DFT results

| formula | symmetry | case | functional | remark | CBM effective mass [m₀] |
|---|---|---|---|---|---|
| rock-salt BaSe | Fm-3m | -0.5% uniaxial strain along [110] | DFT-PBEsol | doubtful | 0.39 |
| CsSrCl3 | Pm-3m | on the lattice of CsCdCl3 | DFT-PBEsol | - | 0.52 |
| B2PSb | R3m | -3% axial strain in the [0001] direction | PBE+D3(BJ) | - | 0.34 |
| MgZnO2 | P-4m2 | +1.6% biaxial strain in the (100) plane, other dimensions held | DFT-r2SCAN | - | 0.29 |
| KSe3Br | R3m | - | DFT-PBE | doubtful | 2.07 |
| SrMg2N2 | P-3m1 | +1.6% equibiaxial strain in (0001) | DFT-PBE | - | 0.16 |
| calcium cyanamide | R-3m | +1.6% (0001) biaxial strain, out-of-plane dimension fixed | DFT-r2SCAN | - | 0.60 |
| ZrSiO4 | I41/amd | - | GLLB-SC | doubtful | 2.32 |